compound	space group	method	result
CaZn2Sb2	#164	r2SCAN+rVV10	field gradient Vzz (Ca) 0.171 ×10²¹ V/m²; field gradient's asymmetry (Ca) 0.00; quadrupole coupling size (Ca) 0.168 MHz; highest NQR line (Ca) 0.036 MHz; field gradient Vzz (Zn) 0.98 ×10²¹ V/m²; field gradient's asymmetry (Zn) 0.00
CsAg2SbCl6	#146	r2SCAN+rVV10	formation energy -1.16 eV per atom